Simulation summary

ZrRu<sub>6</sub>Ga<sub>5</sub> [#65]; DFT (r2SCAN); stiffness coefficient c<sub>11</sub>: 345 GPa; stiffness coefficient c<sub>12</sub>: 137 GPa; stiffness coefficient c<sub>13</sub>: 158 GPa; stiffness coefficient c<sub>22</sub>: 358 GPa; stiffness coefficient c<sub>23</sub>: 159 GPa; stiffness coefficient c<sub>33</sub>: 333 GPa
Mg8Sn3Si [Pm-3m]; DFT (r2SCAN); stiffness coefficient c<sub>11</sub>: 96.7 GPa; stiffness coefficient c<sub>12</sub>: 24.8 GPa; stiffness coefficient c<sub>44</sub>: 41.9 GPa
K<sub>2</sub>BaPbBi<sub>2</sub> [#26]; r2SCAN+rVV10; stiffness coefficient c<sub>11</sub>: 31.4 GPa; stiffness coefficient c<sub>12</sub>: 11.4 GPa; stiffness coefficient c<sub>13</sub>: 22.8 GPa; stiffness coefficient c<sub>22</sub>: 37.2 GPa; stiffness coefficient c<sub>23</sub>: 13.5 GPa; stiffness coefficient c<sub>33</sub>: 31.7 GPa
La<sub>2</sub>AgAl<sub>2</sub> [#12]; DFT (r2SCAN); stiffness coefficient c<sub>44</sub>: 32.2 GPa; stiffness coefficient c<sub>55</sub>: 12.6 GPa; stiffness coefficient c<sub>66</sub>: 25.3 GPa; stiffness coefficient c<sub>15</sub>: 5.6 GPa; stiffness coefficient c<sub>25</sub>: -1.0 GPa; stiffness coefficient c<sub>35</sub>: 11.8 GPa
BaZr(AsO4)2 [P-3]; DFT (r2SCAN); stiffness coefficient c<sub>15</sub>: -0.9 GPa
NbMnP [#62]; DFT (r2SCAN); stiffness coefficient c<sub>44</sub>: 137 GPa; stiffness coefficient c<sub>55</sub>: 112 GPa; stiffness coefficient c<sub>66</sub>: 162 GPa
Sr<sub>2</sub>Rh<sub>2</sub>Zn [#71]; DFT (r2SCAN); stiffness coefficient c<sub>11</sub>: 112 GPa; stiffness coefficient c<sub>12</sub>: 74.3 GPa; stiffness coefficient c<sub>13</sub>: 32.3 GPa; stiffness coefficient c<sub>22</sub>: 103 GPa; stiffness coefficient c<sub>23</sub>: 40.6 GPa; stiffness coefficient c<sub>33</sub>: 102 GPa
Zr<sub>2</sub>MoO<sub>4</sub>(PO<sub>4</sub>)<sub>2</sub> [#60]; DFT (r2SCAN); stiffness coefficient c<sub>44</sub>: 48.4 GPa; stiffness coefficient c<sub>55</sub>: 29.8 GPa; stiffness coefficient c<sub>66</sub>: 29.8 GPa